Relaxed structures from a DFT study of a regular Al-O bond near the interface of amorphous Al2O3 on SnO(001)

They can include metastable forms and reference structures, such as a clean host or a free molecule. Learned potentials proposed many of the starting structures, and made any amorphous part.

A reaction's end (Al50H2O123Sn48), relaxed in r2SCAN+rVV10:
223
Lattice="10.7281 0 0 0 10.7281 0 0 0 28.4067" pbc="T T T"
Sn 1.772 2.01 1.724
Sn 7.105 1.955 1.683
Sn 4.546 4.604 1.682
Sn 9.967 4.723 1.654
Sn 7.163 7.366 1.659
Sn 9.719 10.107 1.669
Sn 1.84 7.42 1.853
Sn 4.312 9.974 1.881
O 8.566 3.362 2.712
O 0.323 0.728 2.843
O 5.929 5.939 2.821
O 3.244 6.002 2.821
O 8.612 6.05 2.794
O 0.364 8.788 2.817
O 5.677 0.574 2.855
O 3.202 3.316 2.91
O 5.88 3.255 2.94
O 0.51 3.41 2.937
O 0.577 6.101 2.924
O 5.73 8.615 2.859
O 8.419 8.734 2.881
O 2.985 0.642 2.984
O 8.347 0.7 2.956
O 3.043 8.659 3.161
Sn 9.788 2.057 3.995
Sn 1.878 4.679 4.042
Sn 7.267 4.652 3.95
Sn 9.823 7.403 3.99
Sn 7.075 10.023 4.031
Sn 4.46 1.971 4.064
Sn 4.536 7.253 4.062
Sn 1.62 10.091 4.092
Sn 1.789 1.927 6.528
Sn 7.147 1.91 6.521
Sn 4.577 4.568 6.526
Sn 9.941 4.624 6.512
Sn 1.834 7.292 6.525
Sn 7.197 7.28 6.519
Sn 4.4 9.933 6.531
Sn 9.76 9.983 6.524
O 5.734 0.542 7.634
O 0.373 0.6 7.644
O 8.576 3.27 7.607
O 3.246 5.921 7.634
O 0.404 8.645 7.62
O 5.774 8.591 7.64
O 3.049 0.555 7.699
O 8.411 0.591 7.728
O 3.209 3.237 7.655
O 5.892 3.225 7.748
O 0.521 3.282 7.722
O 5.933 5.907 7.688
O 0.571 5.964 7.709
O 8.61 5.955 7.651
O 8.458 8.632 7.73
O 3.097 8.599 7.765
Sn 4.474 1.881 8.825
Sn 9.833 1.931 8.807
Sn 1.897 4.6 8.815
Sn 7.266 4.587 8.811
Sn 4.519 7.245 8.819
Sn 9.88 7.292 8.816
Sn 1.718 9.96 8.82
Sn 7.082 9.951 8.824
Sn 1.816 1.798 11.279
Sn 7.147 1.834 11.349
Sn 4.663 4.5 11.305
Sn 9.976 4.466 11.252
Sn 1.939 7.213 11.3
Sn 7.159 7.226 11.311
Sn 9.751 9.941 11.29
Sn 4.398 9.867 11.387
O 3.279 3.129 12.345
O 0.348 0.517 12.381
O 8.617 3.179 12.397
O 3.316 5.835 12.399
O 0.637 5.865 12.439
O 8.671 5.865 12.354
O 0.403 8.545 12.354
O 3.028 0.477 12.54
O 5.719 0.492 12.486
O 8.388 0.48 12.523
O 0.576 3.173 12.474
O 6.001 5.848 12.499
O 5.79 8.545 12.482
O 5.932 3.174 12.597
O 3.095 8.514 12.636
O 8.475 8.522 12.574
Sn 9.919 7.182 13.36
Sn 1.988 4.456 13.531
Sn 9.873 1.862 13.636
Sn 7.317 4.516 13.647
Sn 4.466 1.841 13.674
Sn 4.538 7.157 13.708
Sn 1.692 9.902 13.669
Sn 7.082 9.895 13.671
O 10.491 4.578 15.602
Al 10.42 6.541 15.878
O 1.527 6.262 16.055
O 3.102 8.804 16.404
Al 1.378 4.533 16.523
O 0.123 8.212 16.653
O 8.953 6.083 16.902
Al 1.898 7.723 16.947
O 2.589 3.477 17.047
Al 9.529 4.404 17.077
O 8.885 0.063 17.288
O 0.552 1.607 17.27
O 8.653 2.982 17.561
O 5.963 4.173 17.583
Al 9.879 9.311 17.618
Al 3.865 9.796 17.578
Al 2.157 1.993 17.816
O 3.363 0.701 17.891
Al 9.695 1.532 17.866
O 8.318 8.558 17.942
O 0.283 4.709 18.037
O 5.65 9.428 17.972
Al 7.334 10.234 18.162
Al 6.992 3.015 18.349
Al 8.364 6.869 18.37
O 4.379 6.699 18.48
H 4.439 3.031 18.627
O 1.73 7.104 18.643
O 6.709 1.267 18.677
Al 5.771 5.189 19.006
O 6.775 6.689 18.951
Al 5.527 7.933 18.981
O 3.055 9.309 19.098
O 10.706 9.439 19.198
H 4.377 2.782 19.329
Al 0.496 5.91 19.356
O 9.581 1.253 19.588
O 9.453 6.186 19.575
O 2.12 1.907 19.686
Al 3.239 6.165 19.684
Al 2.985 0.267 19.823
O 7.065 4.082 19.803
Al 1.573 8.57 19.924
O 7.665 10.132 19.95
O 1.896 5.004 20.166
Al 6.414 0.797 20.449
O 4.589 5.185 20.432
Al 9.526 10.09 20.435
O 4.541 0.591 20.643
O 5.656 8.422 20.71
Al 2.072 3.3 20.796
O 0.532 7.275 20.769
O 2.977 7.359 21.029
Al 9.969 2.04 21.065
O 1.872 9.991 21.084
O 8.923 8.479 21.289
O 6.224 2.303 21.422
Al 9.396 6.688 21.351
Al 7.21 9.015 21.528
O 0.554 3.073 21.603
Al 7.225 3.891 21.573
O 10.042 0.413 21.821
O 3.548 3.175 21.778
O 8.829 3.157 21.824
O 7.845 5.812 21.891
Al 4.435 7.928 21.913
Al 4.604 1.795 21.966
Al 1.463 6.437 22.079
O 6.844 10.692 22.094
Al 4.327 4.855 22.214
O 10.558 5.596 22.349
O 4.967 6.504 22.743
Al 2.071 9.489 22.747
Al 10.086 3.914 22.928
O 2.61 5.291 22.89
O 5.995 4.329 23.008
O 3.831 9.22 22.966
Al 6.713 6.352 23.144
O 6.899 8.245 23.095
O 1.464 7.855 23.23
Al 10.479 0.582 23.535
Al 7.368 0.612 23.611
O 4.363 1.08 23.555
O 1.339 10.623 23.844
O 10.466 2.299 23.931
O 7.27 2.27 24.122
O 8.931 10.68 24.124
O 9.091 4.406 24.344
Al 4.645 9.978 24.358
O 3.974 3.673 24.642
Al 2.633 4.826 24.623
Al 5.842 3.355 24.673
O 6.394 10.4 24.82
O 7.128 6.628 24.851
Al 1.423 7.449 24.94
Al 6.917 8.44 24.902
Al 3.711 1.832 25.095
O 1.048 4.3 25.191
O 5.118 8.404 25.254
Al 8.367 2.983 25.426
O 2.866 6.438 25.405
O 10.648 6.723 25.467
Al 0.465 2.543 25.576
O 3.579 10.612 25.636
O 2.074 1.837 25.703
Al 10.064 5.028 25.703
Al 1.661 0.003 25.819
O 1.403 8.914 25.818
O 5.273 2.036 25.886
O 6.96 4.022 25.902
Al 9.075 10.598 25.914
O 10.671 0.59 25.985
O 8.452 8.86 26.032
Al 4.299 7.203 26.294
Al 6.299 0.742 26.424
O 8.002 1.186 26.419
Al 7.043 5.706 26.352
O 9.831 3.323 26.453
Al 9.572 7.549 26.682
O 8.749 5.971 26.867
O 5.521 6.216 26.993
O 3.404 8.236 27.43
Al 3.866 9.99 27.394
Al 1.583 8.681 27.609
O 5.51 10.5 27.586
O 2.114 10.402 27.7
O 10.662 8.14 27.9

A reaction's end (Al50H2O123Sn48), relaxed in r2SCAN+rVV10:
223
Lattice="10.7281 0 0 0 10.7281 0 0 0 28.4067" pbc="T T T"
Sn 10.011 4.744 1.648
Sn 1.812 2.032 1.724
Sn 7.142 1.971 1.674
Sn 4.584 4.627 1.676
Sn 7.188 7.385 1.651
Sn 9.744 10.122 1.666
Sn 1.86 7.444 1.859
Sn 4.328 9.997 1.875
O 8.613 3.378 2.698
O 5.704 0.593 2.841
O 0.354 0.748 2.83
O 3.276 6.029 2.809
O 5.962 5.959 2.824
O 8.646 6.066 2.778
O 5.746 8.636 2.848
O 0.38 8.809 2.826
O 3.248 3.342 2.908
O 5.928 3.273 2.932
O 0.557 3.43 2.936
O 0.608 6.119 2.934
O 8.436 8.748 2.877
O 3.014 0.671 2.995
O 8.377 0.716 2.954
O 3.057 8.683 3.166
Sn 7.309 4.669 3.941
Sn 9.825 2.076 3.986
Sn 1.92 4.702 4.04
Sn 9.844 7.42 3.99
Sn 7.096 10.041 4.022
Sn 4.501 1.994 4.059
Sn 4.563 7.277 4.056
Sn 1.644 10.116 4.095
Sn 7.194 1.927 6.516
Sn 1.835 1.963 6.524
Sn 4.63 4.603 6.52
Sn 9.994 4.642 6.507
Sn 1.873 7.33 6.522
Sn 7.238 7.298 6.514
Sn 4.434 9.968 6.526
Sn 9.794 10.001 6.521
O 0.411 0.629 7.625
O 5.772 0.567 7.632
O 3.263 3.279 7.649
O 8.631 3.28 7.598
O 3.296 5.964 7.62
O 8.659 5.967 7.64
O 5.807 8.617 7.624
O 0.437 8.673 7.627
O 3.089 0.599 7.7
O 8.449 0.602 7.729
O 0.577 3.311 7.731
O 5.947 3.25 7.739
O 5.983 5.933 7.697
O 0.62 5.992 7.702
O 8.492 8.641 7.732
O 3.129 8.642 7.765
Sn 4.521 1.917 8.819
Sn 9.88 1.949 8.803
Sn 1.951 4.638 8.809
Sn 7.321 4.604 8.805
Sn 4.561 7.281 8.812
Sn 9.921 7.309 8.813
Sn 1.753 9.999 8.818
Sn 7.117 9.969 8.819
Sn 7.211 1.84 11.334
Sn 1.864 1.858 11.279
Sn 10.054 4.479 11.252
Sn 4.724 4.556 11.273
Sn 7.222 7.249 11.315
Sn 1.987 7.274 11.296
Sn 9.799 9.949 11.314
Sn 4.434 9.915 11.379
O 3.35 3.195 12.307
O 3.397 5.927 12.345
O 0.39 0.556 12.37
O 8.684 3.173 12.382
O 0.706 5.905 12.424
O 8.742 5.854 12.354
O 0.438 8.58 12.408
O 3.073 0.55 12.539
O 5.76 0.525 12.482
O 8.429 0.473 12.535
O 0.642 3.211 12.518
O 6.072 5.876 12.508
O 5.829 8.578 12.457
O 6.005 3.205 12.554
O 8.511 8.502 12.617
O 3.132 8.587 12.646
Sn 9.977 7.175 13.385
Sn 4.522 1.902 13.636
Sn 9.931 1.883 13.64
Sn 2.067 4.527 13.552
Sn 7.383 4.525 13.617
Sn 4.585 7.202 13.687
Sn 7.113 9.909 13.675
Sn 1.742 9.962 13.683
O 0.017 4.555 15.771
Al 10.512 6.477 15.9
O 1.617 6.321 16.126
O 3.072 8.873 16.411
O 0.101 8.219 16.647
O 2.68 3.229 16.819
Al 1.609 4.705 16.91
O 9.049 6.002 16.94
H 3.628 3.453 16.992
Al 1.879 7.807 17.005
Al 9.662 4.323 17.137
O 8.859 0.033 17.302
O 0.475 1.714 17.302
O 8.581 2.999 17.548
Al 9.84 9.27 17.642
Al 3.866 9.793 17.615
O 5.568 3.936 17.709
Al 2.093 1.868 17.846
O 3.389 0.716 17.904
Al 9.608 1.529 17.882
O 8.283 8.509 17.961
O 5.643 9.428 17.985
H 2.769 5.088 18.139
O 0.324 4.615 18.237
Al 7.31 10.216 18.174
Al 6.886 2.979 18.346
Al 8.35 6.804 18.354
O 4.332 6.825 18.487
O 6.677 1.237 18.675
O 1.599 7.164 18.684
O 6.725 6.585 18.822
Al 5.649 5.14 19.006
Al 5.569 7.915 18.969
O 2.969 9.353 19.096
O 10.659 9.453 19.218
Al 0.423 5.946 19.464
Al 3.127 6.107 19.532
O 9.529 1.269 19.597
O 9.391 6.185 19.623
O 2.141 1.962 19.673
O 7.021 4.095 19.751
Al 2.962 0.265 19.881
Al 1.542 8.566 19.973
O 7.641 10.125 19.959
O 1.764 5.095 20.405
O 4.474 5.143 20.381
Al 6.393 0.785 20.457
Al 9.483 10.068 20.46
O 4.525 0.586 20.656
O 5.667 8.395 20.696
Al 2.02 3.328 20.845
O 0.452 7.315 20.833
O 2.925 7.361 20.962
Al 9.914 2.032 21.083
O 1.844 10.012 21.116
O 8.878 8.482 21.325
O 6.2 2.312 21.389
Al 9.358 6.699 21.402
Al 7.189 3.909 21.544
O 0.517 3.022 21.641
Al 7.174 9.01 21.557
O 9.992 0.405 21.83
O 3.51 3.163 21.789
O 8.786 3.171 21.819
Al 4.377 7.911 21.842
O 7.793 5.806 21.889
Al 4.59 1.803 21.97
Al 1.454 6.371 22.04
O 6.809 10.692 22.102
Al 4.277 4.855 22.189
O 10.511 5.58 22.374
O 4.935 6.501 22.677
Al 2.046 9.452 22.766
Al 10.041 3.902 22.945
O 2.602 5.275 22.93
O 3.816 9.2 22.939
O 5.941 4.316 22.995
Al 6.659 6.344 23.141
O 6.869 8.233 23.114
O 1.47 7.807 23.228
Al 10.443 0.559 23.543
Al 7.338 0.59 23.628
O 4.346 1.069 23.551
O 1.3 10.591 23.852
O 10.405 2.273 23.951
O 7.235 2.252 24.12
O 8.899 10.646 24.131
Al 4.62 9.946 24.346
O 9.052 4.388 24.361
Al 2.61 4.795 24.648
Al 5.806 3.332 24.676
O 3.945 3.64 24.671
O 6.363 10.372 24.826
O 7.08 6.597 24.851
Al 1.402 7.411 24.936
Al 6.883 8.413 24.916
Al 3.684 1.803 25.1
O 1.017 4.269 25.202
O 5.081 8.376 25.255
Al 8.336 2.96 25.429
O 2.839 6.404 25.436
O 10.622 6.696 25.476
Al 0.43 2.514 25.588
O 3.551 10.583 25.623
O 2.04 1.805 25.697
Al 10.036 5.002 25.716
O 1.382 8.879 25.818
Al 1.63 10.7 25.817
O 5.245 2.004 25.893
O 6.924 3.996 25.907
Al 9.046 10.568 25.921
O 10.64 0.559 25.995
O 8.42 8.831 26.041
Al 4.272 7.178 26.307
Al 6.271 0.714 26.427
O 7.973 1.159 26.417
Al 7.013 5.679 26.356
O 9.798 3.298 26.466
Al 9.547 7.523 26.689
O 8.717 5.948 26.871
O 5.501 6.202 27.011
O 3.383 8.216 27.44
Al 3.839 9.967 27.384
Al 1.559 8.656 27.61
O 5.484 10.467 27.586
O 2.089 10.379 27.693
O 10.637 8.118 27.905

A reaction's end (Al50H2O123Sn48), relaxed in HSE06+D3(BJ):
223
Lattice="10.7281 0 0 0 10.7281 0 0 0 28.4067" pbc="T T T"
Sn 7.102 1.927 1.726
Sn 4.55 4.599 1.715
Sn 9.955 4.699 1.697
Sn 7.162 7.335 1.702
Sn 9.705 10.084 1.719
Sn 1.757 2.011 1.759
Sn 1.829 7.437 1.871
Sn 4.303 9.974 1.897
O 8.561 3.327 2.752
O 3.243 6.021 2.82
O 8.615 6.012 2.841
O 5.659 0.552 2.892
O 0.308 0.725 2.866
O 3.199 3.327 2.934
O 5.93 5.918 2.868
O 0.582 6.103 2.929
O 5.713 8.598 2.862
O 8.406 8.696 2.925
O 0.353 8.783 2.863
O 2.972 0.649 2.999
O 8.334 0.663 2.998
O 5.877 3.233 2.966
O 0.504 3.408 2.981
O 3.032 8.673 3.173
Sn 9.781 2.036 4.028
Sn 7.26 4.623 3.986
Sn 9.824 7.378 4.02
Sn 4.447 1.965 4.082
Sn 1.878 4.69 4.052
Sn 4.522 7.254 4.07
Sn 7.056 9.993 4.057
Sn 1.619 10.091 4.112
Sn 1.777 1.931 6.536
Sn 7.138 1.894 6.529
Sn 4.571 4.571 6.532
Sn 9.935 4.608 6.521
Sn 1.828 7.296 6.531
Sn 7.193 7.263 6.527
Sn 4.39 9.935 6.537
Sn 9.751 9.968 6.533
O 5.719 0.533 7.644
O 0.358 0.595 7.635
O 8.568 3.246 7.607
O 3.246 5.931 7.632
O 0.396 8.641 7.629
O 5.766 8.582 7.628
O 3.034 0.566 7.696
O 8.398 0.567 7.726
O 3.202 3.247 7.652
O 5.885 3.217 7.738
O 0.514 3.277 7.733
O 5.932 5.899 7.695
O 8.61 5.931 7.653
O 0.571 5.959 7.698
O 8.45 8.608 7.731
O 3.089 8.609 7.765
Sn 4.463 1.884 8.814
Sn 9.822 1.915 8.798
Sn 1.892 4.603 8.805
Sn 7.26 4.57 8.802
Sn 4.515 7.248 8.808
Sn 9.876 7.277 8.809
Sn 7.073 9.934 8.814
Sn 1.71 9.962 8.811
Sn 9.967 4.459 11.237
Sn 1.801 1.812 11.252
Sn 7.141 1.825 11.314
Sn 4.65 4.516 11.276
Sn 1.928 7.222 11.281
Sn 7.168 7.221 11.296
Sn 4.394 9.881 11.344
Sn 9.747 9.922 11.281
O 0.337 0.514 12.349
O 3.264 3.155 12.312
O 8.68 5.845 12.348
O 5.705 0.498 12.449
O 8.607 3.158 12.363
O 0.635 5.868 12.411
O 3.312 5.856 12.375
O 0.394 8.537 12.361
O 5.79 8.554 12.428
O 3.018 0.499 12.493
O 8.374 0.458 12.485
O 0.565 3.174 12.458
O 5.923 3.178 12.541
O 6.001 5.853 12.474
O 3.093 8.537 12.589
O 8.474 8.492 12.575
Sn 9.921 7.163 13.35
Sn 1.978 4.47 13.504
Sn 4.456 1.855 13.622
Sn 9.864 1.855 13.599
Sn 7.305 4.503 13.608
Sn 1.7 9.915 13.631
Sn 7.068 9.892 13.632
Sn 4.535 7.178 13.661
O 10.491 4.574 15.636
Al 10.416 6.535 15.885
O 1.52 6.265 16.07
O 3.09 8.805 16.429
Al 1.371 4.541 16.543
O 0.112 8.213 16.662
O 8.958 6.081 16.922
O 2.568 3.458 17.027
Al 1.883 7.728 16.958
Al 9.543 4.409 17.116
O 8.883 0.061 17.311
O 0.543 1.597 17.302
O 8.666 2.991 17.606
O 5.971 4.17 17.609
Al 9.876 9.309 17.638
Al 3.861 9.789 17.599
Al 2.149 1.99 17.826
O 3.35 0.693 17.905
Al 9.692 1.527 17.898
O 8.317 8.56 17.958
O 5.652 9.43 17.986
O 0.296 4.723 18.063
Al 7.337 10.235 18.186
Al 6.997 3.02 18.381
Al 8.37 6.873 18.383
O 4.389 6.703 18.497
H 4.438 3.047 18.607
O 6.719 1.27 18.701
O 1.736 7.114 18.654
Al 5.774 5.193 19.021
O 6.781 6.688 18.956
Al 5.537 7.934 18.992
O 3.063 9.313 19.119
O 10.707 9.439 19.21
H 4.358 2.784 19.302
Al 0.505 5.928 19.374
O 9.585 1.239 19.614
O 9.463 6.201 19.586
O 2.132 1.918 19.694
Al 3.245 6.178 19.698
Al 2.99 0.275 19.83
O 7.059 4.09 19.826
Al 1.58 8.579 19.934
O 7.668 10.133 19.967
O 1.903 5.021 20.183
O 4.586 5.187 20.434
Al 9.533 10.094 20.448
Al 6.414 0.797 20.465
O 4.544 0.605 20.648
O 5.666 8.423 20.715
Al 2.079 3.311 20.799
O 0.542 7.286 20.775
O 2.986 7.366 21.039
Al 9.978 2.03 21.085
O 1.879 9.997 21.087
O 8.927 8.482 21.298
O 6.233 2.3 21.435
Al 9.403 6.695 21.358
Al 7.217 9.022 21.529
O 0.555 3.084 21.588
Al 7.23 3.889 21.587
O 10.056 0.408 21.835
O 3.552 3.182 21.78
O 8.835 3.157 21.82
O 7.86 5.815 21.902
Al 4.447 7.932 21.915
Al 4.609 1.806 21.965
Al 1.476 6.439 22.074
O 6.84 10.692 22.098
Al 4.333 4.859 22.211
O 10.57 5.602 22.338
O 4.979 6.505 22.734
Al 2.081 9.483 22.742
Al 10.095 3.921 22.907
O 2.622 5.298 22.891
O 5.996 4.33 23.003
O 3.84 9.222 22.964
Al 6.719 6.364 23.133
O 6.898 8.251 23.089
O 1.48 7.852 23.227
O 4.371 1.086 23.548
Al 7.361 0.621 23.607
Al 10.485 0.58 23.552
O 1.348 10.617 23.832
O 10.48 2.305 23.905
O 7.274 2.277 24.118
O 8.921 10.689 24.108
O 9.106 4.407 24.326
Al 4.652 9.986 24.349
O 3.98 3.673 24.637
Al 2.646 4.83 24.617
Al 5.845 3.356 24.665
O 7.13 6.638 24.836
O 6.396 10.405 24.814
Al 1.442 7.447 24.931
Al 6.919 8.446 24.89
Al 3.717 1.833 25.083
O 1.062 4.304 25.18
O 5.124 8.416 25.251
Al 8.374 2.999 25.403
O 2.882 6.438 25.402
O 10.665 6.722 25.448
Al 0.475 2.553 25.542
O 3.585 10.621 25.62
O 2.075 1.836 25.681
Al 10.076 5.031 25.68
Al 1.666 0.003 25.792
O 1.424 8.913 25.801
O 10.668 0.582 25.931
O 5.276 2.043 25.875
O 6.968 4.033 25.882
Al 9.066 10.601 25.889
O 8.461 8.861 26.009
Al 7.053 5.716 26.332
Al 4.311 7.213 26.289
Al 6.296 0.747 26.414
O 8 1.179 26.415
O 9.841 3.323 26.425
Al 9.588 7.552 26.652
O 8.762 5.978 26.838
O 5.537 6.229 26.979
O 3.41 8.242 27.424
Al 3.864 9.997 27.374
Al 1.589 8.691 27.59
O 5.495 10.523 27.58
O 2.116 10.409 27.675
O 10.675 8.143 27.868

A reaction's end (Al50H2O123Sn48), relaxed in HSE06+D3(BJ):
223
Lattice="10.7281 0 0 0 10.7281 0 0 0 28.4067" pbc="T T T"
Sn 7.141 1.943 1.717
Sn 4.588 4.625 1.706
Sn 9.999 4.719 1.69
Sn 7.185 7.354 1.694
Sn 9.731 10.1 1.715
Sn 1.798 2.034 1.757
Sn 1.847 7.463 1.875
Sn 4.319 9.998 1.89
O 8.61 3.341 2.739
O 8.648 6.028 2.825
O 3.274 6.051 2.805
O 5.688 0.572 2.878
O 0.341 0.747 2.85
O 3.248 3.356 2.931
O 5.963 5.938 2.871
O 0.612 6.124 2.937
O 5.728 8.619 2.851
O 8.421 8.709 2.919
O 0.367 8.805 2.873
O 3.003 0.681 3.01
O 8.365 0.678 2.996
O 5.927 3.252 2.956
O 0.554 3.429 2.979
O 3.044 8.699 3.177
Sn 9.82 2.054 4.018
Sn 7.302 4.64 3.976
Sn 1.92 4.715 4.049
Sn 9.844 7.394 4.018
Sn 7.078 10.011 4.048
Sn 4.49 1.99 4.076
Sn 4.548 7.278 4.063
Sn 1.643 10.119 4.113
Sn 7.186 1.909 6.524
Sn 1.823 1.967 6.531
Sn 4.623 4.605 6.526
Sn 9.987 4.624 6.516
Sn 1.865 7.333 6.528
Sn 7.231 7.278 6.522
Sn 4.424 9.969 6.532
Sn 9.785 9.983 6.53
O 0.397 0.623 7.616
O 5.757 0.557 7.642
O 3.257 3.29 7.646
O 8.624 3.253 7.598
O 8.656 5.94 7.642
O 3.294 5.975 7.617
O 5.797 8.607 7.613
O 0.426 8.668 7.638
O 3.074 0.61 7.697
O 8.437 0.575 7.728
O 5.941 3.24 7.728
O 0.57 3.304 7.741
O 5.979 5.923 7.706
O 0.617 5.986 7.692
O 8.481 8.614 7.732
O 3.119 8.652 7.765
Sn 4.51 1.919 8.807
Sn 9.87 1.931 8.794
Sn 1.946 4.641 8.799
Sn 7.314 4.585 8.797
Sn 4.554 7.283 8.802
Sn 9.914 7.291 8.807
Sn 7.107 9.948 8.81
Sn 1.745 10.001 8.808
Sn 10.043 4.466 11.238
Sn 4.71 4.566 11.248
Sn 7.204 1.824 11.302
Sn 1.851 1.868 11.253
Sn 7.224 7.237 11.302
Sn 1.974 7.275 11.278
Sn 4.43 9.923 11.338
Sn 9.794 9.926 11.302
O 0.379 0.546 12.336
O 3.335 3.217 12.278
O 3.39 5.941 12.324
O 8.674 3.145 12.351
O 8.749 5.824 12.351
O 0.701 5.902 12.401
O 0.425 8.567 12.412
O 5.825 8.579 12.406
O 8.416 0.442 12.497
O 5.746 0.524 12.45
O 3.063 0.567 12.494
O 0.631 3.205 12.503
O 5.995 3.202 12.502
O 6.07 5.874 12.488
O 8.504 8.463 12.614
O 3.127 8.606 12.597
Sn 9.975 7.152 13.373
Sn 2.053 4.532 13.526
Sn 4.511 1.909 13.587
Sn 9.923 1.868 13.603
Sn 7.369 4.504 13.582
Sn 4.58 7.217 13.643
Sn 7.1 9.897 13.637
Sn 1.747 9.969 13.643
O 0.014 4.554 15.802
Al 10.503 6.473 15.906
O 1.604 6.326 16.134
O 3.058 8.874 16.44
O 0.088 8.221 16.657
O 2.667 3.238 16.847
Al 1.595 4.717 16.928
H 3.608 3.466 17.018
O 9.046 6.002 16.953
Al 1.86 7.81 17.012
Al 9.666 4.331 17.17
O 8.86 0.035 17.324
O 0.469 1.72 17.333
O 8.589 3.006 17.587
Al 3.86 9.788 17.638
O 5.585 3.942 17.726
Al 9.838 9.271 17.662
O 3.366 0.707 17.922
Al 9.607 1.53 17.912
Al 2.084 1.873 17.87
O 8.281 8.515 17.975
O 5.645 9.432 17.997
H 2.766 5.107 18.142
Al 7.313 10.22 18.197
O 0.325 4.633 18.26
Al 6.889 2.987 18.377
Al 8.355 6.812 18.365
O 4.351 6.814 18.504
O 6.685 1.242 18.698
O 1.606 7.176 18.694
O 6.733 6.59 18.83
Al 5.648 5.152 19.014
Al 5.577 7.917 18.979
O 2.989 9.352 19.124
O 10.663 9.455 19.229
Al 0.433 5.962 19.479
Al 3.132 6.114 19.542
O 9.536 1.256 19.622
O 9.402 6.204 19.629
O 2.15 1.967 19.689
O 7.012 4.105 19.774
Al 2.968 0.269 19.891
Al 1.554 8.571 19.983
O 7.644 10.127 19.975
O 1.771 5.104 20.412
O 4.469 5.141 20.382
Al 6.393 0.786 20.472
Al 9.491 10.073 20.471
O 4.528 0.601 20.661
O 5.676 8.398 20.7
O 0.463 7.325 20.839
Al 2.027 3.338 20.851
O 2.932 7.364 20.968
Al 9.922 2.024 21.102
O 1.852 10.014 21.118
O 8.882 8.487 21.332
O 6.209 2.31 21.401
Al 9.365 6.706 21.405
O 0.517 3.035 21.629
Al 7.193 3.91 21.556
Al 7.181 9.017 21.556
O 10.005 0.401 21.842
O 3.514 3.169 21.793
O 8.791 3.172 21.813
Al 4.387 7.914 21.842
O 7.807 5.809 21.899
Al 4.596 1.814 21.971
Al 1.466 6.374 22.036
O 6.806 10.692 22.105
Al 4.283 4.859 22.184
O 10.52 5.586 22.363
O 4.946 6.501 22.666
Al 2.055 9.447 22.762
Al 10.048 3.91 22.924
O 2.613 5.281 22.928
O 3.823 9.2 22.936
O 5.941 4.318 22.989
Al 6.665 6.356 23.129
O 6.869 8.238 23.107
O 1.485 7.804 23.225
O 4.354 1.073 23.545
Al 7.332 0.598 23.624
Al 10.448 0.556 23.558
O 1.306 10.584 23.84
O 10.414 2.279 23.927
O 7.239 2.257 24.116
O 8.889 10.654 24.114
O 9.066 4.391 24.342
Al 4.626 9.952 24.335
Al 2.622 4.799 24.641
Al 5.808 3.333 24.668
O 3.95 3.639 24.665
O 7.081 6.607 24.835
O 6.364 10.376 24.82
Al 1.42 7.408 24.928
Al 6.885 8.418 24.903
Al 3.689 1.803 25.087
O 1.03 4.273 25.189
O 5.087 8.387 25.251
Al 8.343 2.975 25.405
O 2.855 6.403 25.431
O 10.639 6.694 25.457
Al 0.439 2.524 25.553
O 3.556 10.591 25.606
O 2.041 1.803 25.675
Al 10.047 5.005 25.692
O 1.402 8.878 25.8
Al 1.634 10.699 25.791
O 10.637 0.55 25.943
O 5.248 2.011 25.882
O 6.931 4.006 25.886
Al 9.036 10.569 25.896
O 8.429 8.831 26.018
Al 7.022 5.689 26.334
Al 4.283 7.186 26.301
Al 6.267 0.717 26.417
O 7.97 1.15 26.413
O 9.807 3.298 26.437
Al 9.563 7.526 26.659
O 8.73 5.954 26.841
O 5.516 6.213 26.995
O 3.388 8.22 27.434
Al 3.836 9.972 27.362
Al 1.565 8.664 27.591
O 5.468 10.49 27.579
O 2.091 10.384 27.669
O 10.649 8.119 27.873
